At the DFT (r2SCAN) level, an O atom (bonded to 1 Ga and 2 Zn; 3.15 Å from the defect) at an O vacancy holding one H (charge -1; as H on metal; the missing O was bonded to 1 In and 2 Zn; nearest metals Zn at 1.6 Å, Zn at 1.8 Å, In at 1.8 Å, In at 2.8 Å and Zn at 2.8 Å) in amorphous phase of In-Ga-Zn-O with 1:1:4 cation stoichiometry (remark: not checked against measurements; a learned potential made the glass; metals trap two of the electrons, and in HSE06 such forms are almost never as stable as charge +1; without the cell's charged background, about 0.2 eV higher per unit of positive charge; with the core hole its sign may differ) shows an O 1s BE shift (initial state only) vs. mean O BE of the defect-free film of -0.41 eV and an O 1s binding energy shift without final-state effects, relative to the same atom in the absence of the defect of 0.07 eV.

According to DFT (r2SCAN), an O atom (bonded to 1 In and 3 Zn; 2.59 Å from the defect) at an O vacancy with one H 3.9 Å away (charge -1; as H on metal; the missing O was bonded to 1 In and 3 Zn; the metals nearest to the vacant site are Zn at 1.5 Å, Zn at 1.7 Å, Zn at 1.8 Å, Zn at 2.6 Å and Zn at 2.9 Å) in amorphous indium zinc oxide with an atomic In:Zn ratio of 1:3 (remark: not checked against measurements; a learned potential made the glass; metals trap two of the electrons, and in HSE06 such forms are almost never as stable as charge +1; without the cell's charged background, about 0.2 eV higher per unit of positive charge; with the core hole its sign may differ) has an O 1s BE shift (initial state only) vs. mean O BE of the defect-free film of -0.14 eV and an O 1s binding energy shift without final-state effects, relative to the same atom in the absence of the defect of -0.21 eV.

According to DFT (r2SCAN), an O atom (bonded to 1 In and 2 Ga; 2.45 Å from the defect) at interstitial H (charge -1; as H on metal; nearest metals Ga at 1.6 Å, Ga at 2.0 Å, Ga at 2.9 Å, Ga at 3.0 Å and In at 3.1 Å) in amorphous indium gallium oxide with an atomic In:Ga ratio of 1:2 (remark: not checked against measurements; a learned potential made the glass; usually not the lowest form at this charge; without the cell's charged background, about 0.2 eV higher per unit of positive charge; with the core hole its sign may differ) has an O 1s BE shift (initial state only) vs. mean O BE of the defect-free film of -0.14 eV and an O 1s binding energy shift without final-state effects, relative to the same atom in the absence of the defect of -0.30 eV.

At the DFT (r2SCAN) level, an O atom (bonded to 4 In; 3.83 Å from the defect) at an O vacancy (charge 0; the missing O was bonded to 3 In and 1 Ga; nearest metals In at 1.7 Å, Ga at 1.8 Å, In at 2.2 Å, In at 2.6 Å and Ga at 3.0 Å) in amorphous In-Ga oxide (In:Ga = 1:1) (remark: not checked against measurements; a learned potential made the glass; with the core hole its sign may differ) shows an O 1s BE shift (initial state only) vs. mean O BE of the defect-free film of 0.15 eV and an O 1s binding energy shift without final-state effects, relative to the same atom in the absence of the defect of -0.02 eV.

According to DFT (r2SCAN), an O atom (bonded to 1 In, 1 Ga and 2 Zn; to 1 Ga and 2 Zn without the defect; 2.47 Å from the defect) at an O vacancy holding two H (charge 0; as two H on metals; the missing O was bonded to 2 In, 1 Ga and 1 Zn; nearest metals Zn at 1.7 Å, Ga at 2.0 Å, In at 2.8 Å, In at 2.8 Å and In at 3.2 Å) in amorphous phase of In-Ga-Zn-O with 3:2:1 cation stoichiometry (remark: not checked against measurements; a learned potential made the glass; includes a lasting rearrangement of the glass; with the core hole its sign may differ) has an O 1s BE shift (initial state only) vs. mean O BE of the defect-free film of -0.01 eV and an O 1s binding energy shift without final-state effects, relative to the same atom in the absence of the defect of -0.02 eV.

According to DFT (r2SCAN), an O atom (bonded to 3 Ga; 2.85 Å from the defect) at interstitial H (charge -1; as a hydroxyl; nearest metals Ga at 2.5 Å, Ga at 2.6 Å, Ga at 2.9 Å, Ga at 3.2 Å and Ga at 3.2 Å) in amorphous Ga2O3 (remark: not checked against measurements; a learned potential made the glass; it may ionize in a larger cell; metals trap two of the electrons; without the cell's charged background, about 0.2 eV higher per unit of positive charge; with the core hole its sign may differ) has an O 1s BE shift (initial state only) vs. mean O BE of the defect-free film of -0.36 eV and an O 1s binding energy shift without final-state effects, relative to the same atom in the absence of the defect of -0.02 eV.

At the DFT (r2SCAN) level, an O atom (bonded to 3 Zn; 2.98 Å from the defect) at an O vacancy holding one H (charge -1; as H on metal; the missing O was bonded to 1 Ga and 3 Zn; nearest metals Zn at 1.8 Å, Zn at 1.9 Å, Zn at 1.9 Å, Ga at 2.3 Å and Zn at 3.2 Å) in amorphous gallium zinc oxide with an atomic Ga:Zn ratio of 1:2 (remark: not checked against measurements; a learned potential made the glass; metals trap two of the electrons, and in HSE06 such forms are almost never as stable as charge +1; without the cell's charged background, about 0.2 eV higher per unit of positive charge; with the core hole its sign may differ) shows an O 1s BE shift (initial state only) vs. mean O BE of the defect-free film of -0.80 eV and an O 1s binding energy shift without final-state effects, relative to the same atom in the absence of the defect of -0.06 eV.

At the DFT (r2SCAN) level, an O atom (bonded to 1 Ga and 3 Zn; 3.57 Å from the defect) at an O vacancy with one H 2.7 Å away (charge -1; as H on metal; the missing O was bonded to 1 In and 3 Zn; the metals nearest to the vacant site are Zn at 1.6 Å, Zn at 1.8 Å, In at 2.0 Å, Zn at 2.2 Å and Zn at 3.1 Å) in amorphous phase of In-Ga-Zn-O with 5:1:6 cation stoichiometry (remark: not checked against measurements; a learned potential made the glass; it may ionize in a larger cell; metals trap two of the electrons, and in HSE06 such forms are almost never as stable as charge +1; without the cell's charged background, about 0.2 eV higher per unit of positive charge; with the core hole its sign may differ) shows an O 1s BE shift (initial state only) vs. mean O BE of the defect-free film of 0.43 eV and an O 1s binding energy shift without final-state effects, relative to the same atom in the absence of the defect of -0.36 eV.

At the DFT (r2SCAN) level, an O atom (bonded to 3 In; to 4 In without the defect; 3.02 Å from the defect) at an O vacancy (charge 0; the missing O was bonded to 3 In; nearest metals In at 1.5 Å, In at 1.9 Å, In at 2.7 Å, In at 2.8 Å and Zn at 2.9 Å) in amorphous In-Zn oxide (In:Zn = 5:1) (remark: not checked against measurements; a learned potential made the glass; with the core hole its sign may differ) shows an O 1s BE shift (initial state only) vs. mean O BE of the defect-free film of 0.22 eV and an O 1s binding energy shift without final-state effects, relative to the same atom in the absence of the defect of -0.07 eV.

According to DFT (r2SCAN), an O atom (bonded to 4 Zn; 3.40 Å from the defect) at an O vacancy holding two H (charge 0; as two H on metals; the missing O was bonded to 1 Ga and 3 Zn; nearest metals Ga at 1.6 Å, Zn at 2.1 Å, Zn at 2.2 Å, Zn at 3.0 Å and Zn at 3.5 Å) in amorphous Ga-Zn oxide (Ga:Zn = 1:5) (remark: not checked against measurements; a learned potential made the glass; includes a lasting rearrangement of the glass; with the core hole its sign may differ) has an O 1s BE shift (initial state only) vs. mean O BE of the defect-free film of -0.74 eV and an O 1s binding energy shift without final-state effects, relative to the same atom in the absence of the defect of -0.31 eV.

According to DFT (r2SCAN), an O atom (bonded to 2 Ga and 2 Zn; 4.00 Å from the defect) at interstitial H (charge +1; as a hydroxyl; nearest metals Zn at 2.4 Å, Zn at 2.5 Å, Zn at 2.5 Å, Ga at 3.0 Å and Zn at 3.0 Å) in amorphous Ga-Zn oxide (Ga:Zn = 1:1) (remark: not checked against measurements; a learned potential made the glass; without the cell's charged background, about 0.2 eV higher per unit of positive charge; with the core hole its sign may differ) has an O 1s BE shift (initial state only) vs. mean O BE of the defect-free film of 0.53 eV and an O 1s binding energy shift without final-state effects, relative to the same atom in the absence of the defect of 0.10 eV.

At the DFT (r2SCAN) level, an O atom (bonded to 3 In and 1 Ga; 3.71 Å from the defect) at an O vacancy holding one H (charge -1; as H on metal; the missing O was bonded to 2 In and 1 Ga; nearest metals Ga at 1.8 Å, In at 2.0 Å, In at 2.4 Å, In at 3.4 Å and In at 3.5 Å) in amorphous indium gallium oxide with an atomic In:Ga ratio of 2:1 (remark: not checked against measurements; a learned potential made the glass; it may ionize in a larger cell; metals trap two of the electrons, and in HSE06 such forms are almost never as stable as charge +1; includes a lasting rearrangement of the glass; without the cell's charged background, about 0.2 eV higher per unit of positive charge; with the core hole its sign may differ) shows an O 1s BE shift (initial state only) vs. mean O BE of the defect-free film of -0.39 eV and an O 1s binding energy shift without final-state effects, relative to the same atom in the absence of the defect of 0.09 eV.

At the DFT (r2SCAN) level, an O atom (bonded to 2 Ga and 1 Zn; 3.95 Å from the defect) at an O vacancy (charge 0; the missing O was bonded to 2 In and 2 Zn; nearest metals In at 1.9 Å, In at 1.9 Å, Zn at 2.2 Å, Zn at 2.3 Å and Ga at 3.4 Å) in amorphous InGaZnO₄ quenched at 3 K/ps (remark: not checked against measurements; a learned potential made the glass; with the core hole its sign may differ) shows an O 1s BE shift (initial state only) vs. mean O BE of the defect-free film of 0.11 eV and an O 1s binding energy shift without final-state effects, relative to the same atom in the absence of the defect of 0.01 eV.

According to DFT (r2SCAN), an O atom (neighbours Zn at 1.96 Å (which has 4 O), Zn at 2.01 Å (4 O), Zn at 2.09 Å (3 O), In at 2.11 Å (5 O); 2.73 Å from the defect) at an O vacancy holding one H (charge -1; as H on metal; the missing O was bonded to 2 In and 2 Zn; nearest metals Zn at 1.8 Å, In at 1.8 Å, Zn at 2.3 Å, In at 2.3 Å and Zn at 3.3 Å) in amorphous indium zinc oxide with an atomic In:Zn ratio of 2:1 (remark: not checked against measurements; a learned potential made the glass; the structure isn't a minimum in HSE06; it may ionize in a larger cell; metals trap two of the electrons, and in HSE06 such forms are almost never as stable as charge +1; without the cell's charged background, about 0.2 eV higher per unit of positive charge; with the core hole its sign may differ) has an O 1s BE shift (initial state only) vs. mean O BE of the defect-free film of 0.10 eV and an O 1s binding energy shift without final-state effects, relative to the same atom in the absence of the defect of 0.34 eV.

According to DFT (r2SCAN), an O atom (bonded to 1 In, 1 Ga and 2 Zn; 3.78 Å from the defect) at interstitial H (charge -1; as a hydroxyl; nearest metals Zn at 2.4 Å, Ga at 2.5 Å, Ga at 2.5 Å, Ga at 2.6 Å and Zn at 3.3 Å) in amorphous phase of In-Ga-Zn-O with 2:1:3 cation stoichiometry (remark: not checked against measurements; a learned potential made the glass; metals trap two of the electrons, and in HSE06 such forms are almost never as stable as charge +1; includes a lasting rearrangement of the glass; without the cell's charged background, about 0.2 eV higher per unit of positive charge; with the core hole its sign may differ) has an O 1s BE shift (initial state only) vs. mean O BE of the defect-free film of -0.59 eV and an O 1s binding energy shift without final-state effects, relative to the same atom in the absence of the defect of 0.02 eV.

According to DFT (r2SCAN), an O atom (bonded to 3 Ga; 2.60 Å from the defect) at interstitial H (charge -1; as a hydroxyl; nearest metals Ga at 2.4 Å, Ga at 2.5 Å, Ga at 2.8 Å, Ga at 3.0 Å and Ga at 3.2 Å) in amorphous gallium zinc oxide with an atomic Ga:Zn ratio of 5:1 (remark: not checked against measurements; a learned potential made the glass; metals trap two of the electrons; includes a lasting rearrangement of the glass; without the cell's charged background, about 0.2 eV higher per unit of positive charge; with the core hole its sign may differ) has an O 1s BE shift (initial state only) vs. mean O BE of the defect-free film of -0.97 eV and an O 1s binding energy shift without final-state effects, relative to the same atom in the absence of the defect of -0.26 eV.